Computed values

r2SCAN run on CaBiO3 in R-3 finished: volume = 15.1 Å³ per atom
PBEsol run on PbHgSTe in I-4m2 finished: formation energy = -0.18 eV per atom
non-SCC DFTB (tight binding) run on SiO2 in P1, uniaxial strain ∥ [100]: +2%, transverse dimensions constant finished: energy relative to the unstrained cell = 2.594 meV/atom, uniaxial stress, positive in tension = 2.587 GPa
MACE-MPA-0 (machine-learned potential) run on Ti3GaN in Cmcm finished: formation energy = -1.08 eV per atom